First-principles data

SrO-terminated tetragonal SrTiO3(001), hydroxylated and reconstructed, with bridging OH (two Sr each) and lattice OH, and Cl in place of 1.7 OH per nm² (1.21 nm² cell) was studied in HSE06//r2SCAN+rVV10, where its vacuum potential energy step change from the unmodified surface, relative to the deep-slab potential equals 1.43 eV.
Within rev-vdW-DF2, the reaction O2* → 2 O* on Ir(211) precovered with 1.6 (Cp) per nm² (1.82 nm² cell) (remark: this method missed its lab check on clean surfaces' barriers) is found to have an activation barrier relative to the adsorbed reactant of 0.01 eV and an activation barrier for the back reaction starting from separately adsorbed products of 2.62 eV.
Within DD-PBE0 on HSE06 geometries, the calcium-copper pair (Ca_Al–Cu_i) in α-aluminium oxide (space group R-3c) (charge +2, spin 1, about C1 symmetry, nucleus: O with 1 Cu at 1.92 Å and 4 Al at 1.93 to 2.13 Å, 1.92 Å from the atom with the most spin) is found to have a ¹⁷O A_iso of -20.0 MHz, a ¹⁷O anisotropic HFCC A_aniso (A∥ = A_iso + 2A_aniso) of -14.4 MHz, a quadrupolar coupling constant χ of oxygen-17 of -3.31 MHz and a Voronoi spin population of the atom of 0.149 electrons.
H diffusion along the coincidence interface of Ru(0001) with N-terminated TiN(111) (matched at 16:13 surface cells, rotated by 13.9°, TiN strained by 0.3% and 0.3%) was studied in r²SCAN (remark: this method missed its lab check; an idealized interface), where its interstitial H migration energy along [2-1-10] equals 0.67 eV and its interstitial H migration energy along [01-10] equals 0.67 eV.
Within r²SCAN, a Si dangling bond (backed by two Si and one Ge) with added H near the interface of nitrided SiO2 on Si0.75Ge0.25(110) strained to Si (1.0 Å into the Si0.75Ge0.25 from interface 2) (remark: one site in one model; this method missed its lab check) is found to have a Si-H bond distance, charge state 0 of 1.491 Å, an ω_e of the Si-H stretch, charge state 0 of 2171 cm^-1, an anharmonic silicon-hydrogen stretching wavenumber, charge 0 of 2102 cm^-1, a harmonic ω(Si-D) at charge state 0 of 1562 cm^-1 and an anharmonic Si-deuterium stretching vibrational frequency in the 0 charge state of 1526 cm^-1.
The band of the N-C stretch of CH3 bonded to N (mixed with the N-C stretch of CH2 bonded to C and N; C-C stretch of CH3 bonded to C; the higher in wavenumber of 2 such; one mode per cell) at the reacting site after the step N-H* + Hf(NEtMe)4 → N-Hf(NEtMe)3* + HNEtMe on (101) surface of α-cristobalite SiO2 with 4.9 NH2 groups per nm² (1.6 nm² cell) was studied in rev-vdW-DF2 (remark: such values missed their lab check in r2SCAN+rVV10; one of several forms of this termination; the product may have lower forms), where its ν̃_harm equals 1104 cm^-1.
an extra Ni atom in amorphous Si2N2O (mean over cells' lowest sites) was studied in PBEsol on r2SCAN geometries (remark: not checked against measurements; a learned potential made the glass; the guest binds to a flaw of the glass in some cells), where its (+/0) donor level above the valence band equals 0.61 eV and its acceptor ionization energy (0/-) equals 2.52 eV.
Within PBEsol ΔSCF on r2SCAN+rVV10 geometries, a Cl atom (bonded to H and 3 F) of intact adsorbed ClF3 on Si0.5Ge0.5(100) surface with OH bound to the Si atom and H to the Ge atom of each dimer, on alternating sides of the row (coverage 0.82 per nm²) (remark: not checked against measurements; one random arrangement of the alloy; at best metastable, as a reacted form is lower; less sure, as electrons probably drifted into a level that the hole pulls down) is found to have a Cl 2p3/2 binding energy shift relative to Cl bonded to 3 F in gas-phase ClF3 of -6.39 eV.
Within r2SCAN+rVV10, the etch step (*Si)(*SiH)2SiF + HF(g) + NH3(g) → (*SiH)2SiF2 + *SiH + NH3(g) (HF breaking the Si-Si back bond, with NH3 as the proton's relay) on slab of Si(110) whose top-layer atoms are each capped with one H (1.25 nm² cell) (remark: not checked against measurements) is found to have an E(slab with both reactants co-adsorbed) − E(slab) − ΣE(isolated molecules) of -0.99 eV, a ΔE (separated reactants → separated products) of -1.01 eV, an energy of the adsorbed products relative to the separated reactants of -1.20 eV and an E_des of the gaseous product of 0.19 eV.
Within GGA-PBEsol, the polar Pca2₁ phase of HfO2 with 3.12 cat.% Sc and 3.12 cat.% V (stress-free, one quasi-random Hf30ScVO64 cell) (remark: not checked against measurements) is found to have a lattice constant a of 5.237 Å, a cell parameter b of 5.008 Å and a lattice parameter c of 5.038 Å.
Rhenium incorporated on the gallium sublattice (Re_Ga) in monoclinic indium gallium zinc oxide (InGaZnO4) (space group P2/m) (Ga and Zn ordered in rows, charge +1, spin 3/2, about C1 symmetry, nucleus: In with 6 O at 2.13 to 2.25 Å, 3.7 Å from the atom with the most spin) was studied in HSE (remark: the isotropic part lacks core polarization), where its smallest-magnitude principal value of the ¹¹⁵In hyperfine tensor equals 25.8 MHz, its principal ¹¹⁵In hyperfine coupling constant of intermediate magnitude equals 25.9 MHz and its ¹¹⁵In hyperfine A-tensor eigenvalue with the largest absolute value equals 30.1 MHz.
Within HSE, the silicon-vacancy pair (Si_Hf–V_Hf) in hafnon (hafnium(IV) silicate) (in its lowest form at each charge) (remark: not checked against measurements) is found to have a minimum eigenvalue of the elastic dipole tensor P(q = -2), electron chemical potential at the VBM (positive for a defect that expands the host) of 4.6 eV, a median eigenvalue of P_ij for q = -2 and E_F = E_v (positive = lattice expansion) of 14.1 eV and a highest elastic dipole principal value for the defect with charge -2, Fermi level at the top of the valence band (expansion positive) of 27.5 eV.
Within HSE06 ΔSCF on r2SCAN geometries, a metal with a share of the trapped electrons at an O vacancy (charge 0) in amorphous indium gallium zinc oxide with an atomic ratio of In:Ga:Zn = 1:2:1 (remark: not checked against measurements; a learned potential made the glass; some sites include a lasting rearrangement of the glass) is found to have a Ga 2p core-level shift (CLS) averaged over 38 Ga sites and referenced to the mean Ga binding energy in the defect-free film of -0.35 eV, a lower end of the range of Ga 2p binding-energy shifts ΔE_b at 38 Ga sites (zero at the Ga mean of the film without defects) of -0.83 eV, a Ga 2p core-level binding energy shift relative to the Ga average in the defect-free film (maximum over 38 sites where the atom is Ga) of 0.11 eV, a Ga 2p ΔBE spread (1σ over the 38 selected sites that are Ga) of 0.24 eV, a mean Ga 2p core-level binding-energy shift over the 35 sites bonded to 3 O (relative to the Ga mean in the defect-free film) of -0.35 eV and a mean Ga 2p core-level binding-energy shift over the 3 sites bonded to 4 O (relative to the Ga mean in the defect-free film) of -0.37 eV.
The tin-yttrium pair (Sn_Hf–Y_Hf) in baddeleyite-type hafnium dioxide (charge +1, spin 1, about C1 symmetry, nucleus: Y with 7 O at 2.20 to 2.38 Å, part of the defect, 2.25 Å from the atom with the most spin) was studied in PBEsol on HSE06 geometries, where its Voronoi spin population of the atom equals 0.006 electrons.
polar orthorhombic (Pca21) ZrO2 with La on 6.25% of the cation sites and compensating vacancies on 1.56% of the O sites (clamped to the polar phase's (111) plane at +2% biaxial strain, in its own lowest orientation, one quasi-random Zr30La2O63 cell) was studied in r2SCAN+rVV10, where its V/N_cation equals 35.32 Å³ and its mean of the two in-plane normal stresses (positive in tension) equals 5.6 GPa.
Within r2SCAN + Kubo-Greenwood on PBEsol geometries, Ti36Si54C10 (amorphous) (melt-quenched, atoms at rest) (remark: this method missed its lab check on glasses; glasses richer in Si come out far too low; some light atoms bonded to each other; a learned potential made the glass) is found to have a residual resistivity of 187 μΩ-cm.
An O atom (neighbours Zn at 2.01 Å (which has 4 O), Zn at 2.04 Å (5 O), In at 2.16 Å (6 O), In at 2.17 Å (5 O)) in non-crystalline In-Zn oxide of metal composition In:Zn = 1:2 (defect-free, quenched sample 6) was studied in r²SCAN (remark: not checked against measurements; a learned potential made the glass), where its O 1s binding energy shift in the initial-state approximation, relative to the O mean in the pristine film equals -0.23 eV.
a shorted capacitor of polar (Pca21) Hf0.5Zr0.5O2 (001) between W(110) electrodes (8 cation planes thick, ordered alloy, bcc W strained to fit the film, abrupt single-domain model, polarization counted from cubic fluorite, with Pt in place of the metal of the electrode's first plane at its top interface, at the top electrode) was studied in PBEsol with a finer k-mesh on r2SCAN+rVV10 geometries (remark: the same calculation in r2SCAN+rVV10 missed its lab check; an electrode reconstructed; includes any change in the interface's bonding), where its change in electron Schottky barrier height on polarization reversal (P away from minus toward the electrode) equals -0.82 eV.
An O atom (neighbours Ga at 1.88 Å (which has 4 O), Zn at 1.93 Å (4 O), Ga at 1.96 Å (5 O)) in non-crystalline Ga-Zn oxide of metal composition Ga:Zn = 1:1 (defect-free, quenched sample 1, 1 eV broadening, energy scale calibrated to ZnO's measured peak) was studied in r2SCAN with half a core hole (remark: not checked against measurements; a learned potential made the glass), where its absolute height of the 1st of 5 peaks in the oxygen K-edge absorption spectrum equals 1.13 Mb, its X-ray absorption cross-section σ at the 2nd of 5 O K-edge peaks equals 1.25 Mb, its σ_peak (O K-edge XAS, peak 3 of 5) equals 0.63 Mb, its O K-edge NEXAFS peak height (absolute cross section, 4th of 5 peaks) equals 0.52 Mb and its O K-edge NEXAFS peak height (absolute cross section, 5th of 5 peaks) equals 0.55 Mb.
Within r2SCAN on r2SCAN+rVV10 geometries, the reaction In-O + CH3OH → In-OCH3 + H-O of one molecule with one In-O bond in non-crystalline In2O3 (at one 2.24 Å bond picked for a low transition state, with the attacked In bonded to 5 O, and the leaving O to 4 In at angles of 97°, 101° and 135° to the bond) (remark: the same calculation in r2SCAN+rVV10 missed its lab check on reaction energies; a learned potential made the glass; other bonds change too; the search is unsure in glasses with a metal; the molecule falls apart with no barrier) is found to have an overall reaction energy from the free gas molecule and guest-free glass to the product (negative if downhill) of 2.19 eV.
palladium (111) surface, bare before adsorption, with 1.3 × 10¹⁴ F atoms/cm² adsorbed (0.79 nm² cell) was studied in RPBE//r2SCAN+rVV10 (remark: its electronic state is in doubt; r2SCAN+rVV10 missed its lab check on level shifts; r2SCAN+rVV10's magnetism here may be an artefact), where its work function equals 5.32 eV and its work function change upon surface modification equals 0.30 eV.
gaseous Zr(OMe)3(OSiMe3) (name: trimethoxo(trimethylsiloxo)zirconium) was studied in ωB97M-V without VV10//ωB97X-D3(BJ) (remark: not checked against measurements), where its isotropic static electronic polarizability equals 23.9 Å³.
the breaking of the Si-O bond in a cluster model of SiGe, SiH(GeH3)2-OH, on reaction with HF2⁻ in the aqueous phase (3 further explicit waters, etchant at 1 mol/L, associative path) was studied in PBE0-D3(BJ)/SMD//B3LYP-D4 (remark: this method missed its lab check), where its Gibbs free energy of the reactant complex relative to the separated reactants at 25 °C equals 15.2 kJ/mol, its ΔG‡(TS1) vs. separated reactants (Si–F formation, 25 °C) equals 58.0 kJ/mol, its G(adduct intermediate) − G(separated reactants) at 25 °C equals 38.6 kJ/mol, its free energy at 25 °C of the transition state TS2 for Si–O cleavage with 2-fold H transfer relative to the reactants at infinite separation equals 47.6 kJ/mol and its Gibbs free energy change from the separated reactants to the product complex at 25 °C equals 10.7 kJ/mol.
Within r²SCAN, cleavage along the (110) plane of cubic aluminium antimonide (AlSb) (space group F-43m) (cut between atomic planes 2.18 Å apart, with Al and Sb outermost on both sides) (remark: on a k-mesh that may miss the band edges) is found to have a calculated bandgap at a rigid opening displacement of 1.05 Å of 1.10 eV, a calculated bandgap at a rigid opening displacement of 1.4 Å of 0.87 eV, a calculated bandgap at a rigid opening displacement of 1.9 Å of 0.64 eV, a calculated bandgap at a rigid opening displacement of 2.6 Å of 0.51 eV and a calculated bandgap at a rigid opening displacement of 3.6 Å of 0.48 eV.